crystal	symmetry	case	functional	mean electron effective mass [electron masses]
ordered Cd0.25Zn0.75S0.75Te0.125Se0.125	Pm	+3% biaxial (100) strain at constant perpendicular cell length	DFT (LDA)	0.09